Formula	Space group	Case	Theory	Remark	Result
monoclinic HfSiO4	P21	-	DFT (PBE)	doubtful	directionally averaged hole effective mass (harmonic mean) 2.946 mₑ
cubic ScGe2TaO6	Fm-3m	-	DFT (PBEsol)	doubtful	directionally averaged hole effective mass (harmonic mean) 1.640 mₑ
monoclinic RbKH4N2	Pm	+0.75% [100] uniaxial strain	DFT-LDA	doubtful	directionally averaged hole effective mass (harmonic mean) 1.438 mₑ
cubic Tl2SnCl6	Fm-3m	at a pressure of 1 GPa	GLLB-SC	-	directionally averaged hole effective mass (harmonic mean) 1.036 mₑ
trigonal Pb3Zn3S5Se	P3m1	-	DFT-LDA	-	directionally averaged hole effective mass (harmonic mean) 0.575 mₑ
trigonal ScInN2	P3m1	-	DFT (PBEsol)	doubtful	directionally averaged hole effective mass (harmonic mean) 0.518 mₑ
CuPt-ordered GaAlAs2	R3m	+1.5% uniaxial strain along [0001]	DFT (r2SCAN)	-	directionally averaged hole effective mass (harmonic mean) 0.178 mₑ; strain energy 2.135 meV per atom; σ_uniaxial (tensile > 0) 2.091 GPa
W2MoS3Se3	-	free-standing 2D crystal, in-plane strain: +2%, biaxial	DFT (PBEsol)	-	directionally averaged hole effective mass (harmonic mean) 1.691 mₑ